Calculated properties

compound  space group  system  method  remark  result
amorphous Si3N4 with 4.3 NH2 and 4.3 NH per nm²  -  etch step (*N)3Si(NH2) + HCl(g) → (*N)2SiCl(NH2) + *NH (HCl breaking the Si-N back bond), Si site with initial Si–N bond lengths of 1.73, 1.73, 1.79 and 1.79 Å, cell area 1.16 nm²  RPBE//r2SCAN+rVV10  not checked against measurements; a proton is already shared or passed in the adsorbed state; one patch of a glass that a learned potential made; one site of one small amorphous model; the surface is metastable, as it has a lower form  adsorption energy E_ads prior to reaction, with negative values for exothermic adsorption -0.75 eV
rocksalt MgO  -  chromium at the magnesium position, charge 0, spin 2, about D4h symmetry, nucleus: Cr with 6 O at 2.07 to 2.20 Å, part of the defect and with the most spin  HSE  transition-metal guests' couplings missed their lab check; the orbital term is left out, and may be large  ⁵³Cr principal hyperfine coupling constant (smallest in magnitude) 25.8 MHz; second-strongest principal component of the chromium-53 hyperfine interaction 25.8 MHz; ⁵³Cr hyperfine tensor eigenvalue with the largest absolute value 46.7 MHz; core-polarisation term in a_iso(⁵³Cr) 51.9 MHz
In-Ga-Zn oxide (amorphous, 1:3:2 metal atomic ratio)  -  O atom (of a hydroxyl; neighbours Ga at 1.96 Å (which has 3 O), Zn at 2.01 Å (5 O), Zn at 2.20 Å (4 O); H at 1.000 Å; 1.0 Å from the defect) at an O vacancy holding two H (charge +2; as one H on metal and a hydroxyl; the missing O was bonded to 2 Ga and 2 Zn; nearest metals Zn at 1.5 Å, Ga at 1.9 Å, Zn at 2.2 Å, Ga at 2.3 Å and Ga at 3.3 Å)  HSE06 ΔSCF on r2SCAN geometries  a learned potential made the glass; without the cell's charged background, about 0.2 eV higher per unit of positive charge  O 1s chemical shift in binding energy, referenced to the average of all O sites in the defect-free film 1.66 eV
In-Ga-Zn oxide (amorphous, 10:1:1 metal atomic ratio)  -  O atom (neighbours In at 2.08 Å (which has 3 O), In at 2.12 Å (5 O), In at 2.26 Å (5 O), In at 2.52 Å (6 O); 2.87 Å from the defect) at an O vacancy (charge 0; the missing O was bonded to 4 In; nearest metals In at 1.4 Å, In at 2.1 Å, In at 2.2 Å, In at 2.5 Å and In at 3.8 Å)  HSE06 ΔSCF on r2SCAN geometries  not checked against measurements; a learned potential made the glass; it may ionize in a larger cell  O 1s chemical shift in binding energy, referenced to the average of all O sites in the defect-free film -0.42 eV
M-phase (P21/c) Hf0.5Zr0.5O2 (-111) film with 5 layers of metal ions and vacuum on both sides  -  Hf and Zr on alternating planes, each surface covered with 5 H2O per 44 Å² cell  r2SCAN+rVV10  not checked against measurements; some molecules are loosely bound and turn easily; sensitive to the arrangement of H; the k-mesh can miss a band edge  χ (bulk CBM, lower-E_vac side) 1.39 eV
an extra Y atom in amorphous SiBCN with 8% H  -  charge +1, mean over cells' lowest sites  r²SCAN  the glass is a bond-switching model; the guest binds to a flaw of the glass in some cells  electrons lost by Y according to Bader charge analysis 2.11 e; total magnetization 0.0 Bohr magnetons
wurtzite GaN  No. 186  fluorine-beryllium pair (F_i–Be_Ga), minimum-energy configuration at every charge state  HSE  the pair may not be bound; not checked against measurements  (-1/-2) charge transition level above the VBM at -1.5% hydrostatic volume change 2.207 eV; (-1/-2) charge transition level above the VBM at +1.5% hydrostatic volume change 2.156 eV; (-1/-2) charge transition level above the VBM at -2% biaxial strain in the (001) plane 2.263 eV; (-1/-2) charge transition level above the VBM at -1% strain under uniaxial stress along [100], most favorable defect orientation 2.158 eV; (-1/-2) charge transition level above the VBM at +1% strain under uniaxial stress along [100], most favorable defect orientation 2.128 eV
aqueous Si–O bond cleavage by H2O, assisted by H3PO4, in the low-k organosilicate model cluster Si(CH3)(OH)2-OH  -  with 3 extra explicit water molecules and 1 M etchant, via an associative route  r2SCAN-D4/SMD//B3LYP-D4  this method missed its lab check  effective activation Gibbs energy at 25 °C (maximum rise above the lowest preceding minimum, reactants included) 73.7 kJ/mol; log10 of the Eyring rate constant per bond (s⁻¹) at 25 °C and 1 M etchant -0.1
a single Nb adatom on Pd(100)  -  -  r2SCAN+rVV10  this method missed its lab check on barriers; the adatom is metastable, as it's lower once it enters or rearranges the surface; the slab's magnetism may be an artefact  adatom migration barrier for hopping in the most favourable direction 1.816 eV; surface exchange barrier 0.245 eV
Mo2C  No. 60  cleavage on the (001) plane, isotypic with ζ-Fe2N, a < c < b, cut through a layer rather than between layers, C topmost on both sides  PBEsol on rescaled r2SCAN geometries  not checked against measurements; this cut was chosen for its relaxed work, and a flat one may break fewer bonds  unrelaxed work of separation (both surfaces combined) 7.94 J m⁻²; critical stress σc for rigid cleavage, estimated at the r²SCAN peak-stress opening 53.9 GPa
c-CCCHCCH(O)CH/Ir(100)  -  -  r2SCAN+rVV10//rev-vdW-DF2  the same calculation in rev-vdW-DF2 missed its lab check  reaction energy to form it from the gases H2O, CH4 and H2 8.24 eV
monoclinic HfO2  No. 14  barium at the hafnium position, charge -1, spin 1/2, about C1 symmetry, nucleus: Hf with 7 O at 2.00 to 2.75 Å, 2.75 Å from the atom with the most spin  HSE  this charge is never the stable one; the isotropic part lacks core polarization  ¹⁷⁷Hf isotropic hyperfine parameter a_iso -15.3 MHz; ¹⁷⁷Hf anisotropic hyperfine parameter b (A∥ = a + 2b) 0.33 MHz
monoclinic Ga2O3  -  hafnium-iron pair (Hf_Ga–Fe_Ga), charge +1, spin 5/2, on the Ga site with 6 O at a mean 2.00 Å and the Ga site with 6 O at a mean 2.00 Å, about C1 symmetry, nucleus: O with 2 Ga at 1.84 Å and 1 Fe at 1.96 Å, 1.96 Å from the atom with the most spin  PBEsol on HSE06 geometries  -  a_iso(¹⁷O) -16.5 MHz; anisotropic part b of the ¹⁷O hyperfine interaction (A∥ = a_iso + 2b) -1.32 MHz; ¹⁷O CQ 5.48 MHz; net spin within the atom's Voronoi cell 0.151 electrons
SiC  No. 216  compression ∥ [111], all other σij = 0  r²SCAN  -  lateral strain ε_lat normal to the plane containing the load axis and [1-10] at 24% longitudinal compressive strain 5.5 %; lateral strain ε_lat normal to the plane containing the load axis and [1-10] at 26% longitudinal compressive strain 6.5 %; lateral strain ε_lat normal to the plane containing the load axis and [1-10] at 28% longitudinal compressive strain 8.5 %
zincblende AlAs  -  indium diffusing interstitially, path: the lowest for long-range travel, charge +1  DD-r2SCAN  a rival form or path lies close; not checked against measurements  ΔP_min, lowest principal value of the transition-state elastic dipole tensor less the orientational average of the ground-state one (P > 0 for expansion) -4.1 eV; ΔP2 (ΔP1 ≤ ΔP2 ≤ ΔP3), principal values of the saddle-point elastic dipole minus the orientation-averaged ground-state dipole, positive = expansive -2.5 eV; largest eigenvalue of ΔPij = Pij(saddle) − ⟨Pij(ground state)⟩ averaged over orientations (positive for lattice expansion) 5.6 eV
the aqueous conversion of [Ti(C2H8O7P2)(OH)2(H2O)2]²⁺ (octahedral, singlet, ligand bound by 2 phosphoryl O, protonated at alcohol O and phosphoryl O ×4) to [Ti(C2H7O7P2)(OH)(H2O)3]²⁺ (octahedral, singlet, ligand bound by 2 phosphoryl O, protonated at alcohol O and phosphoryl O ×3)  -  balanced by liquid water; ligand, in any protonation state: 1-hydroxyethane-1,1-diphosphonate  r2SCAN-D4/SMD//B3LYP-D4 with no outer waters  not checked against measurements  standard Gibbs energy change at 25 °C -10.9 kJ/mol
bare Cu(100)  -  N atom (bonded to 2 C and Si, and to Cu of the surface) of intact adsorbed SiMe3(NMe2), coverage 0.99 per nm²  PBEsol ΔSCF on r2SCAN+rVV10 geometries  not checked against measurements; the hole is probably overscreened in this small cell  core-level N 1s binding-energy shift (relative to N bonded to 2 C and Si in gaseous SiMe3(NMe2), after adding the adsorbate-free surface's work function) 0.10 eV
amorphous In-Ga-Zn oxide (In:Ga:Zn = 2:1:2)  -  O atom (bonded to 1 In and 2 Zn; to 2 In and 1 Zn without the defect; 3.25 Å from the defect) at an O vacancy with one H 3.2 Å away (charge -1; as H on metal; the missing O was bonded to 1 In, 1 Ga and 2 Zn; the metals nearest to the vacant site are Ga at 1.5 Å, In at 1.9 Å, Zn at 2.2 Å, In at 3.0 Å and In at 3.6 Å)  HSE06 on r2SCAN geometries  such values missed their lab check; a learned potential made the glass; metals trap two of the electrons, and in HSE06 such forms are almost never as stable as charge +1  C_Q(¹⁷O) -2.58 MHz
CdSe  F-43m  in tension along [100], other stresses relaxed  r²SCAN  -  transverse strain perpendicular to the loading direction and to [010] at 1% tensile strain -0.4 %; transverse strain perpendicular to the loading direction and to [010] at 2.5% tensile strain -1.1 %; transverse strain perpendicular to the loading direction and to [010] at 5% tensile strain -2.1 %; transverse strain perpendicular to the loading direction and to [010] at 7.5% tensile strain -3.0 %; transverse strain perpendicular to the loading direction and to [010] at 10% tensile strain -4.0 %; transverse strain perpendicular to the loading direction and to [010] at 12.5% tensile strain -4.9 %
non-crystalline In-Ga oxide of metal composition In:Ga = 1:1  -  Ga atom (bonded to 5 O; 3.61 Å from the defect) at interstitial H (charge +1; as a hydroxyl; nearest metals Ga at 2.5 Å, In at 2.7 Å, In at 2.7 Å, Ga at 2.8 Å and In at 3.1 Å)  HSE06 on r2SCAN geometries  such values missed their lab check; a learned potential made the glass; the sign means little, as η is near 1  gallium-71 quadrupolar coupling C_Q 14.6 MHz
Al  No. 225  adsorbed atomic Cl on the (111) surface, Cl adsorbed mid-terrace on unreconstructed vicinal (332), coordinated to 2 terrace Al, close-packed B-type steps (triangular microfacet), terrace width 13.1 Å, one Cl per 8.5 Å of step  GGA-PBEsol  converged only to about 0.04 eV  change in work function (Φ − Φ_clean) 0.13 eV
anatase TiO2  I41/amd  Co on Ti's site, charge +1, spin 1, about Cs symmetry  HSE  a lower, rearranged state exists  summed spin population Σρ(Co) 0.95 electrons; summed spin population Σρ(O) 1.08 electrons; summed spin population Σρ(Ti) -0.02 electrons
cubic CdTe  -  palladium at the cadmium position, total magnetic moment 2 μB for q = 0 and 1 μB for q = -1  HISS + one-dimensional multiphonon theory with HSE06 coupling  from an extrapolated curve; other routes probably dominate; such values missed their lab check badly, and real capture can be far faster  hole capture cross-section σp at room temperature via direct multiphonon emission, defect charge q = -1 before capture 1.1e-18 cm²
Mo(NH2)(PF3)* dissociation to Mo(NH)(PF3)* and H* on the Mo/N termination of β-Mo2N(001)  -  -  harmonic transition-state theory on optB88-vdW//rev-vdW-DF2  the same calculation in rev-vdW-DF2 missed its lab check on barriers  log₁₀ of the forward rate constant kf (s⁻¹) at 200 °C 0.6; log₁₀ of the forward rate constant kf (s⁻¹) at 300 °C 2.6; log₁₀ of the forward rate constant kf (s⁻¹) at 400 °C 4.1